DFT results

With r2SCAN, we obtain for the (11-20) facet of AlZnCu2Sc4 in R-3m (slab thickness = 11.6 Å) a work function Φ of 3.85 eV.
Calculations on the (010) surface of Ga3NP2 in Imm2 (16.4 Å film) with r2SCAN yield an EA of 4.78 eV.